Computed values

| Formula | Symmetry | Method | Theoretical band gap [eV] |
|---|---|---|---|
| monoclinic CaMgO4 | P21/c | HSE06@PBE | 5.85 |